Computed values

Q: What does PBE give for a bcc In(110) slab (10.5 Å film)?
A: The vacuum work function is 3.7 eV.
Experimentally, In (I4/mmm) has a work function of 4.2 eV (clean surface in vacuum).

Q: What does r²SCAN give for a (101̄0)-oriented film of PdAuSn₂ (about 15 Å thick, with In for the outermost Sn)?
A: The vacuum work function is 4.0 eV.

Q: What does PBEsol give for a tetragonal BaNi₂PAs(100) slab [I4mm, tetragonal] (4.0 Å film)?
A: The vacuum work function is 4.5 eV.

Task: estimate the PBE result for an AuCu3-type LaBi₃(111) slab (8.7 Å film).
Answer: vacuum work function 3.8 eV

Q: What does PBE give for the (110) surface of RhPtAl2 [P4/mmm] (11.0 Å film)?
A: The vacuum work function is 4.8 eV.

Q: What does PBE give for an orthorhombic Re₂RuPtSi₂(100) slab [Pmn2₁, orthorhombic] (7.9 Å film)?
A: The vacuum work function is 5.1 eV.

Q: What does r²SCAN+SOC give for the (100) surface of VWN2 [Imm2] (8.4 Å film)?
A: The vacuum work function is 4.6 eV.

Q: What does PBE give for a monoclinic IrRh₅(100) slab [C2/m, monoclinic] (13.3 Å film)?
A: The vacuum work function is 5.1 eV.

Task: estimate the PBE+D3 result for a rhombohedral ordered Ge₂.₅Si₁.₅C(112̄0) slab [R3m, rhombohedral] (7.2 Å film).
Answer: vacuum work function 4.7 eV

Q: What does PBEsol give for a (112̄0)-oriented film of MgLu (about 10 Å thick, with Sc for the outermost Lu)?
A: The vacuum work function is 3.4 eV.

Q: What does PBEsol give for a tetragonal Hf₅C₂N₃(110) slab [I4/mmm, tetragonal] (4.5 Å film)?
A: The vacuum work function is 2.8 eV.

Task: estimate the rVV10 result for an atomically thin sheet of trigonal ordered Ta₀.₇₅Nb₀.₂₅S₂ [P3̄m1, trigonal] (1 layer).
Answer: vacuum work function 5.3 eV